Simulation summary

rev-vdW-DF2 with spin-orbit coupling gives a 5-layer stack of WS2 in AbA CaC AbA BaB AcA stacking (stacking listed bottom to top, anions in uppercase) (remark: not checked against measurements) a valence band maximum at the Γ point with respect to the top-surface vacuum level of -5.426 eV, a layer 1 contribution to the VBM (layers counted from the bottom) of 4 %, a layer 2 contribution to the VBM (layers counted from the bottom) of 17 %, a layer 3 contribution to the VBM (layers counted from the bottom) of 35 %, a layer 4 contribution to the VBM (layers counted from the bottom) of 33 % and a layer 5 contribution to the VBM (layers counted from the bottom) of 10 %.

optB86b-vdW gives a parallel bilayer of MgCl2 on H-MoTe2 in AbA BcA stacking (sites labeled bottom to top, uppercase for anions and lowercase for cations, strained to the same lattice parameter) (remark: not checked against measurements) a valence-band maximum (VBM) vs. vacuum above the slab of -4.907 eV and an energy of the conduction band bottom with the top-side vacuum level set to zero of -3.828 eV.

rev-vdW-DF2 predicts that a 4-layer-thick WSe2 sheet with an AbA-BcB-CaC-AbA stacking arrangement (stacking listed bottom to top, anions in uppercase) (remark: not checked against measurements) has a valence-band maximum (VBM) vs. vacuum above the slab of -5.170 eV and an energy of the conduction band bottom with the top-side vacuum level set to zero of -4.089 eV.

rev-vdW-DF2 gives an antiparallel bilayer of H-WTe2 on H-MoTe2 in AbA CbC stacking (sites labeled bottom to top, uppercase for anions and lowercase for cations, strained to the same lattice parameter) (remark: not checked against measurements) a valence-band maximum (VBM) vs. vacuum above the slab of -4.907 eV and an energy of the conduction band bottom with the top-side vacuum level set to zero of -3.922 eV.

rev-vdW-DF2 predicts that an 8-layer stack of BN in Ab Bc Ca Ab Bc Ca Ab Bc stacking (stacking listed bottom to top, anions in uppercase) (remark: not checked against measurements) has a valence-band maximum (VBM) vs. vacuum above the slab of -5.054 eV and an energy of the conduction band bottom with the top-side vacuum level set to zero of -1.608 eV.

rev-vdW-DF2 predicts that monolayer H-WTe2 on a polar monolayer of α-In2Se3 (2×2 on √3×√3 cells, rotated by 30°, the polar layer strained to fit, the polar layer's dipole away from H-WTe2, which lies on its sixfold side) (remark: not checked against measurements; rough, as the gap is nearly or fully closed) has a valence-band maximum (VBM) vs. vacuum above the slab of -4.920 eV and an energy of the conduction band bottom with the top-side vacuum level set to zero of -5.082 eV.

rev-vdW-DF2 predicts that an antiparallel-stacked heterobilayer of PtSe2 atop GaSe with the stacking sequence AbbA CbA (sites labeled bottom to top, uppercase for anions and lowercase for cations, strained to the same lattice parameter) (remark: not checked against measurements) has a valence-band maximum (VBM) vs. vacuum above the slab of -5.608 eV and an energy of the conduction band bottom with the top-side vacuum level set to zero of -4.555 eV.

DFT-LDA gives a van der Waals stack of two oppositely oriented PtS2 monolayers in the AbC AcB arrangement (under +2% biaxial strain, stacking listed bottom to top, anions in uppercase) (remark: not checked against measurements) a valence-band maximum (VBM) vs. vacuum above the slab of -5.807 eV and an energy of the conduction band bottom with the top-side vacuum level set to zero of -4.968 eV.

optB86b-vdW gives a bilayer of H-WSTe (S-W-Te from the bottom) on WSe2 in AbA BaB stacking (sites lettered from the bottom, anions in capitals, strained to a common lattice) (remark: not checked against measurements) a valence-band maximum (VBM) vs. vacuum above the slab of -3.824 eV and an energy of the conduction band bottom with the top-side vacuum level set to zero of -3.215 eV.

rev-vdW-DF2 with spin-orbit coupling predicts that a bilayer of WSSe (S-W-Se from the bottom) in AbA BcB stacking (sites lettered from the bottom, anions in capitals) (remark: not checked against measurements) has an E_VBM(K) − E_vac (top side) of -4.496 eV, a layer 1 contribution to the VBM (layers counted from the bottom) of 100 %, a layer 2 contribution to the VBM (layers counted from the bottom) of 0.00 %, a conduction band edge at a fraction 0.55 of the path from Γ to K with respect to the vacuum level above the slab of -3.649 eV, a layer 1 character of the conduction-band minimum (bottom layer = 1) of 10 % and a layer 2 character of the conduction-band minimum (bottom layer = 1) of 90 %.

HSE06 on r²SCAN+rVV10 geometries gives a 4-layer MoSe2 structure ordered AbA, BaB, AbA, BaB from bottom to top (stacking listed bottom to top, anions in uppercase) (remark: not checked against measurements) a valence band maximum at the Γ point with respect to the top-surface vacuum level of -5.454 eV, a layer 1 contribution to the VBM (layers counted from the bottom) of 10 %, a layer 2 contribution to the VBM (layers counted from the bottom) of 40 %, a layer 3 contribution to the VBM (layers counted from the bottom) of 40 %, a layer 4 contribution to the VBM (layers counted from the bottom) of 10 % and a conduction band edge at a fraction 0.56 of the path from Γ to K with respect to the vacuum level above the slab of -3.922 eV.

rev-vdW-DF2 with spin-orbit coupling gives a bilayer of MoSSe (Se-Mo-S from the bottom) on MoSSe (S-Mo-Se from the bottom) in AbA CbC stacking (stacking listed bottom to top, anions in uppercase) (remark: not checked against measurements) a valence band maximum at the Γ point with respect to the top-surface vacuum level of -6.102 eV, a layer 1 contribution to the VBM (layers counted from the bottom) of 50 %, a layer 2 contribution to the VBM (layers counted from the bottom) of 50 %, a conduction band edge at a fraction 0.55 of the path from Γ to K with respect to the vacuum level above the slab of -4.760 eV, a layer 1 character of the conduction-band minimum (bottom layer = 1) of 50 % and a layer 2 character of the conduction-band minimum (bottom layer = 1) of 50 %.

r²SCAN+rVV10 gives monolayer PtS2 supported by a polar CuInP2S6 monolayer (PtS2 on the polar layer's Cu-bearing face, √3×√3 on 1×1 cells twisted by 30°, polar layer strained to fit with its dipole pointing at the interface) (remark: not checked against measurements) a valence band maximum relative to the vacuum above (at Γ in the supercell's folded zone) of -6.189 eV, a layer 1 contribution to the VBM (layers counted from the bottom) of 99 %, a layer 2 contribution to the VBM (layers counted from the bottom) of 1 %, a conduction band minimum relative to the vacuum above (at 0.67 of the way from Γ to K in the supercell's folded zone) of -4.623 eV, a layer 1 character of the conduction-band minimum (bottom layer = 1) of 4 % and a layer 2 character of the conduction-band minimum (bottom layer = 1) of 96 %.

rev-vdW-DF2 with spin-orbit coupling gives a 5-layer stack of MoS2 in AbA BaB CbC BcB CbC stacking (sites lettered from the bottom, anions in capitals) (remark: not checked against measurements) a valence band maximum at the Γ point with respect to the top-surface vacuum level of -5.510 eV, a layer 1 contribution to the VBM (layers counted from the bottom) of 11 %, a layer 2 contribution to the VBM (layers counted from the bottom) of 41 %, a layer 3 contribution to the VBM (layers counted from the bottom) of 34 %, a layer 4 contribution to the VBM (layers counted from the bottom) of 13 % and a layer 5 contribution to the VBM (layers counted from the bottom) of 2 %.

HSE06 on r²SCAN+rVV10 geometries gives a 4-layer stack of InSe in AbbA CaaC AbbA BaaB stacking (stacking listed bottom to top, anions in uppercase) (remark: not checked against measurements) a valence band edge vs. the vacuum level above the top surface (at 0.11 of the way along Γ→K) of -5.933 eV, a layer 1 contribution to the VBM (layers counted from the bottom) of 15 %, a layer 2 contribution to the VBM (layers counted from the bottom) of 38 %, a layer 3 contribution to the VBM (layers counted from the bottom) of 34 %, a layer 4 contribution to the VBM (layers counted from the bottom) of 13 % and a zone-center conduction-band minimum (CBM) measured from the upper-surface vacuum level of -4.419 eV.

rev-vdW-DF2 gives a van der Waals stack of two oppositely oriented SnS2 monolayers in the AbC AcB arrangement (under +2% biaxial strain, stacking listed bottom to top, anions in uppercase) (remark: not checked against measurements) a valence-band maximum (VBM) vs. vacuum above the slab of -6.909 eV and an energy of the conduction band bottom with the top-side vacuum level set to zero of -5.630 eV.

optB86b-vdW gives 1L PtSe2 on 1L HfSe2 in parallel orientation with AbC BcA registry (sites labeled bottom to top, uppercase for anions and lowercase for cations, strained to the same lattice parameter) (remark: not checked against measurements) a valence-band maximum (VBM) vs. vacuum above the slab of -5.627 eV and an energy of the conduction band bottom with the top-side vacuum level set to zero of -5.173 eV.

HSE06 on r²SCAN+rVV10 geometries predicts that a van der Waals stack of two oppositely oriented PtSe2 monolayers in the AbC AcB arrangement (under +2% biaxial strain, stacking listed bottom to top, anions in uppercase) (remark: not checked against measurements) has a valence band edge vs. the vacuum level above the top surface (at 0.21 of the way along Γ→K) of -5.508 eV, a layer 1 contribution to the VBM (layers counted from the bottom) of 52 %, a layer 2 contribution to the VBM (layers counted from the bottom) of 48 %, a CBM energy vs. the upper vacuum level (at 0.50 of Γ→M) of -4.457 eV, a layer 1 character of the conduction-band minimum (bottom layer = 1) of 46 % and a layer 2 character of the conduction-band minimum (bottom layer = 1) of 55 %.

optB86b-vdW gives an R-type MoSi2N4 bilayer with AbBcBbA BcCaCcB stacking (stacking listed bottom to top, anions in uppercase) (remark: not checked against measurements) a valence-band maximum (VBM) vs. vacuum above the slab of -5.392 eV and an energy of the conduction band bottom with the top-side vacuum level set to zero of -3.790 eV.

optB86b-vdW predicts that an AbA BaB AbA-stacked MoSe2/WSe2/MoSe2 heterotrilayer (sites labeled bottom to top, uppercase for anions and lowercase for cations, strained to the same lattice parameter) (remark: not checked against measurements) has a valence-band maximum (VBM) vs. vacuum above the slab of -5.174 eV and an energy of the conduction band bottom with the top-side vacuum level set to zero of -4.126 eV.

rev-vdW-DF2 predicts that single-layer PtSe2 stacked on polar single-layer Ga2S3 with the α-In2Se3 structure (1×1 PtSe2 on the tetrahedral side of a 1×1 polar layer strained to match, P toward PtSe2) (remark: not checked against measurements) has a valence-band maximum (VBM) vs. vacuum above the slab of -5.819 eV and an energy of the conduction band bottom with the top-side vacuum level set to zero of -4.521 eV.

r²SCAN+rVV10 gives an untwisted (0°) bilayer of ZrSe2 atop GaSe with the bottom-to-top stacking sequence AbbA CaB (sites labeled bottom to top, uppercase for anions and lowercase for cations, strained to the same lattice parameter) (remark: not checked against measurements) a valence band edge vs. the vacuum level above the top surface (at 0.18 of the way along Γ→K) of -5.898 eV, a layer 1 contribution to the VBM (layers counted from the bottom) of 85 %, a layer 2 contribution to the VBM (layers counted from the bottom) of 15 %, an E_CBM(M) − E_vac (top side) of -5.194 eV, a layer 1 character of the conduction-band minimum (bottom layer = 1) of 1 % and a layer 2 character of the conduction-band minimum (bottom layer = 1) of 99 %.

DFT-LDA gives a stack of α-In2Se3-type In2S3 (fourfold side down), α-In2Se3-type In2S3 (fourfold side down) and α-In2Se3-type In2S3 (fourfold side up) (bottom to top) in AbBcA BcCaB CbAaC stacking (stacking listed bottom to top, anions in uppercase) (remark: not checked against measurements; rough, as the gap is nearly or fully closed) a valence-band maximum (VBM) vs. vacuum above the slab of -5.426 eV and an energy of the conduction band bottom with the top-side vacuum level set to zero of -5.558 eV.

rev-vdW-DF2 gives a stack of MoS2, WS2 and WS2 (bottom to top) in AbA BaB AbA stacking (sites lettered from the bottom, anions in capitals, strained to a common lattice) (remark: not checked against measurements) a valence-band maximum (VBM) vs. vacuum above the slab of -5.465 eV and an energy of the conduction band bottom with the top-side vacuum level set to zero of -4.396 eV.

DFT-LDA predicts that a parallel bilayer of SnSe2 on GaSe in AbbA CaB stacking (sites lettered from the bottom, anions in capitals, strained to a common lattice) (remark: not checked against measurements) has a valence-band maximum (VBM) vs. vacuum above the slab of -5.791 eV and an energy of the conduction band bottom with the top-side vacuum level set to zero of -5.432 eV.

HSE06 on r²SCAN+rVV10 geometries gives a parallel bilayer of ZrS2 on H-MoTe2 in AbA BcA stacking (sites labeled bottom to top, uppercase for anions and lowercase for cations, strained to the same lattice parameter) (remark: not checked against measurements) an E_VBM(K) − E_vac (top side) of -5.388 eV, a layer 1 contribution to the VBM (layers counted from the bottom) of 100 %, a layer 2 contribution to the VBM (layers counted from the bottom) of 0.00 %, an E_CBM(M) − E_vac (top side) of -5.221 eV, a layer 1 character of the conduction-band minimum (bottom layer = 1) of 2 % and a layer 2 character of the conduction-band minimum (bottom layer = 1) of 98 %.

HSE06 on r²SCAN+rVV10 geometries gives an antiparallel bilayer of HfS2 in AbC AcB stacking (at +4% biaxial strain, sites lettered from the bottom, anions in capitals) (remark: not checked against measurements) a valence band edge vs. the vacuum level above the top surface (at 0.29 of the way along Γ→K) of -7.141 eV, a layer 1 contribution to the VBM (layers counted from the bottom) of 49 %, a layer 2 contribution to the VBM (layers counted from the bottom) of 51 %, an E_CBM(M) − E_vac (top side) of -4.775 eV, a layer 1 character of the conduction-band minimum (bottom layer = 1) of 59 % and a layer 2 character of the conduction-band minimum (bottom layer = 1) of 41 %.

optB86b-vdW predicts that bilayer H-MoSTe (top, Te-Mo-S upward)/WSe2 (bottom) with stacking order AbA CbC (sites labeled bottom to top, uppercase for anions and lowercase for cations, strained to the same lattice parameter) (remark: not checked against measurements) has a valence-band maximum (VBM) vs. vacuum above the slab of -6.127 eV and an energy of the conduction band bottom with the top-side vacuum level set to zero of -5.117 eV.

DFT-LDA gives AbA/BaB/AbA-stacked 3-layer H-MoTe2 (stacking listed bottom to top, anions in uppercase) (remark: not checked against measurements) a valence-band maximum (VBM) vs. vacuum above the slab of -4.986 eV and an energy of the conduction band bottom with the top-side vacuum level set to zero of -4.206 eV.

r²SCAN+rVV10 predicts that the HfS2 (top)/H-MoTe2 (bottom) bilayer with antiparallel alignment and AbA BaC stacking (sites labeled bottom to top, uppercase for anions and lowercase for cations, strained to the same lattice parameter) (remark: not checked against measurements; rough, as the gap is nearly or fully closed) has an E_VBM(K) − E_vac (top side) of -5.239 eV, a layer 1 contribution to the VBM (layers counted from the bottom) of 100 %, a layer 2 contribution to the VBM (layers counted from the bottom) of 0.00 %, an E_CBM(M) − E_vac (top side) of -5.189 eV, a layer 1 character of the conduction-band minimum (bottom layer = 1) of 2 % and a layer 2 character of the conduction-band minimum (bottom layer = 1) of 98 %.

r²SCAN gives monolayer α-In2Se3 (biaxial strain ε = +4%, relaxation started from a polar configuration, tetrahedrally coordinated metal below and octahedrally coordinated metal above) (remark: not checked against measurements) a valence-band maximum (VBM) vs. vacuum above the slab of -6.850 eV and an energy of the conduction band bottom with the top-side vacuum level set to zero of -5.887 eV.

HSE06 on r²SCAN+rVV10 geometries gives an antiparallel bilayer of CdI2-type PbCl2 on InSe in AbbA CbA stacking (sites labeled bottom to top, uppercase for anions and lowercase for cations, strained to the same lattice parameter) (remark: not checked against measurements) a valence band edge vs. the vacuum level above the top surface (at 0.19 of the way along Γ→K) of -6.283 eV, a layer 1 contribution to the VBM (layers counted from the bottom) of 96 %, a layer 2 contribution to the VBM (layers counted from the bottom) of 4 %, a zone-center conduction-band minimum (CBM) measured from the upper-surface vacuum level of -4.212 eV, a layer 1 character of the conduction-band minimum (bottom layer = 1) of 91 % and a layer 2 character of the conduction-band minimum (bottom layer = 1) of 9 %.